According to r2SCAN, PdTi6S12 in C2/m has a wavelength of the dip in reflectivity of 420 nm and a R at the reflectance dip of 28 %.